With ωB97M-V/SMD//B3LYP-D4, we obtain for the third transition state in the aqueous cleavage of the Ge-N bond of Ge(OH)3-NH2 (a cluster model of the oxidised surface of a nitride of Ge) by HF2⁻ (3 further explicit waters, etchant at 1 mol/L, associative path; at this point: Ge-N breaks) a Ge-N Wiberg bond order (bond to the leaving group) of 0.10, an intrinsic atomic orbital charge on the central Ge of 1.77 e and an intrinsic atomic orbital charge on the leaving N of -0.84 e.
Calculations on the third transition state in the aqueous cleavage of the Ge-N bond of Ge(OH)3-NHGeH3 (a cluster model of germanium oxynitride) by OH⁻ (3 further explicit waters, etchant at 1 mol/L, associative path; at this point: H transfer) with ωB97M-V/SMD//B3LYP-D4 yield a Ge-N Wiberg bond order (bond to the leaving group) of 0.42, an intrinsic atomic orbital charge on the central Ge of 1.66 e and an intrinsic atomic orbital charge on the leaving N of -0.85 e.
Calculations on the first transition state in the aqueous cleavage of the Ge-N bond of Ge(OH)3-NH2 (a cluster model of the oxidised surface of a nitride of Ge) by H3PO4 (3 further explicit waters, etchant at 1 mol/L, associative path; at this point: Ge-O forms) with ωB97M-V/SMD//B3LYP-D4 yield a Ge-N Wiberg bond order (bond to the leaving group) of 0.60, an intrinsic atomic orbital charge on the central Ge of 1.75 e, an intrinsic atomic orbital charge on the leaving N of -0.74 e and a Ge-O Wiberg bond order (forming bond) of 0.06.
With ωB97M-V/SMD//B3LYP-D4, we obtain for the first transition state in the aqueous cleavage of the Ge-N bond of Ge(OH)3-NHGe(OH)3 (a cluster model of the oxidised surface of a nitride of Ge) by HF2⁻ (3 further explicit waters, etchant at 1 mol/L, associative path; at this point: Ge-F forms) a Ge-N Wiberg bond order (bond to the leaving group) of 0.83, an intrinsic atomic orbital charge on the central Ge of 1.72 e, an intrinsic atomic orbital charge on the leaving N of -1.09 e and a Ge-F Wiberg bond order (forming bond) of 0.14.
With ωB97M-V/SMD//B3LYP-D4, we obtain for the third transition state in the aqueous cleavage of the Ge-N bond of Ge(OH)3-NHGe(OH)3 (a cluster model of the oxidised surface of a nitride of Ge) by HF (3 further explicit waters, etchant at 1 mol/L, associative path; at this point: Ge-N breaks) a Ge-N Wiberg bond order (bond to the leaving group) of 0.06, an intrinsic atomic orbital charge on the central Ge of 1.82 e and an intrinsic atomic orbital charge on the leaving N of -0.97 e.
With ωB97M-V/SMD//B3LYP-D4, we obtain for the second intermediate in the aqueous cleavage of the Ge-N bond of Ge(OH)3-NHGeH3 (a cluster model of germanium oxynitride) by acid hydrolysis with H3O⁺ (3 further explicit waters, etchant at 1 mol/L, associative path; at this point: adduct) a Ge-N Wiberg bond order (bond to the leaving group) of 0.48, an intrinsic atomic orbital charge on the central Ge of 1.70 e and an intrinsic atomic orbital charge on the leaving N of -0.86 e.